Calculated properties

## thermal ALD of TiSi2 on Si-terminated C49-TiSi2(021) (axes a < c < b) from Ti(N(CH3)2)3Cp, then Si2H6, doses: 10 Pa for 2 s then 100 Pa for 10 s, with 5 s purges
a mean-field microkinetic model on r²SCAN+rVV10//rev-vdW-DF2 (worse than guessing on published processes) results
remark: this model missed its lab check; the model has no sink for the precursor's carbon, so any that stays limits growth; no growth of TiSi2, with solid SiC favoured; that may be false, as this functional puts deposition too far uphill
net Si loading per cycle at T = 200 °C: 0.00 atoms/nm²
net Ti loading per cycle at T = 200 °C: 0.00 atoms/nm²
net Si loading per cycle at T = 300 °C: 0.00 atoms/nm²
net Ti loading per cycle at T = 300 °C: 0.00 atoms/nm²
net Si loading per cycle at T = 400 °C: 0.00 atoms/nm²
net Ti loading per cycle at T = 400 °C: 0.00 atoms/nm²

## OH-functionalized amorphous Ta₂O₅ at 4.7 OH/nm², etch step HF(g) → F (on 1 Ta) + H (on 1 OH) (HF splitting its H-F bond, starting over Ta and O), periodic slab with a lateral area of 1.27 nm²
r²SCAN+rVV10 results
remark: not checked against measurements; one patch of a glass that a learned potential made; the surface is metastable, as it has a lower form
Ea (from the adsorbed state): 0.49 eV
transition-state energy relative to the separated reactants: -0.56 eV
reverse activation barrier: 0.19 eV